Calculated properties

Within HISS, Sc5Ti3N8 in R-3m is found to have a density of states N(E) averaged over approximately E_F ± 0.4 eV of 0.202 states/eV per atom, a Voigt–Reuss–Hill shear modulus of 207.4 GPa, an isotropic Young's modulus in the Voigt–Reuss–Hill (VRH) scheme of 492.9 GPa, an elastic constant C11 of 540.3 GPa, an elastic constant C12 of 126.3 GPa and an elastic constant C13 of 121.0 GPa.
Within HSE12s, a bromine-for-selenium substitution in tetragonal AsCu3Se4 in I-42m, no. 121 (1/16 substitution) is found to have a density of states N(E) averaged over approximately E_F ± 0.4 eV of 0.235 states/eV per atom.
Within r2SCAN, orthorhombic Ge2Ni2Pd4Si in Amm2, no. 38 is found to have a density of states N(E) averaged over approximately E_F ± 0.4 eV of 0.268 states/eV per atom.
A tin-for-aluminum substitution in cubic Ag7Al intermetallic in Fm-3m, no. 225 (1/4 substitution) was studied in AM05, where its density of states N(E) averaged over approximately E_F ± 0.4 eV equals 0.250 states/eV per atom.